1. V₂P (space group Pnma), (100)-oriented surface, top layer V, then V and, on the other side, top layer V, then 2 P: r²SCAN average surface formation energy 2.61 J/m², mean tensile surface stress τ (in-plane average) 2.0 N/m
2. La₃Co₂Ga₃ (space group C2/m), (001)-oriented surface, top layer La, then Co: r²SCAN work function 2.24 eV